Computed values

Calculations on tetragonal TaCo2Al intermetallic (P4/mmm, #123) with LAK yield a density of states within about 0.4 eV of the Fermi level of 0.600 states/eV per atom.
With GGA-PBEsol, we obtain for lead substituting for aluminum (PbAl) in tetragonal Ti2CuAl intermetallic (P4/mmm, #123) (Pb doping level: 25%) a density of states within about 0.4 eV of the Fermi level of 1.005 states/eV per atom.
With rSCAN, we obtain for mercury substituting for aluminum (HgAl) (next to 6 Al, 2 Cu and 4 Mo) in tetragonal Mo2CuAl5 intermetallic (P4/mmm, #123) (Hg doping level: 20%) (remark: doubtful) a density of states within about 0.4 eV of the Fermi level of 0.399 states/eV per atom.
With DFT-LDA, we obtain for Ti substituting for V in rock-salt VC (Fm-3m) (12.5% Ti) a density of states within about 0.4 eV of the Fermi level of 0.487 states/eV per atom.
Calculations on FeCoPtNi (Pmmm) with GGA-PBEsol yield a density of states within about 0.4 eV of the Fermi level of 0.870 states/eV per atom, a spin polarisation near the Fermi level of -34.16 % and a largest spin moment on one atom of 2.847 μB.
With GGA-PBE, we obtain for orthorhombic titanium iridium oxide TiIrO4 (Cmmm, #65) a density of states within about 0.4 eV of the Fermi level of 0.369 states/eV per atom.
Calculations on hexagonal tantalum tungsten sulfide TaWS4 (P-6m2, #187) (ε_biaxial = +1%, strain plane (0001)) with GGA-PBE yield a density of states within about 0.4 eV of the Fermi level of 0.331 states/eV per atom.
Calculations on Al substituting for Zn in B2 MnZn (Pm-3m) (1 in 16) with r²SCAN+rVV10 yield a density of states within about 0.4 eV of the Fermi level of 0.414 states/eV per atom, a net spin moment of the cell of 0.000 μB and a largest spin moment on one atom of 3.780 μB.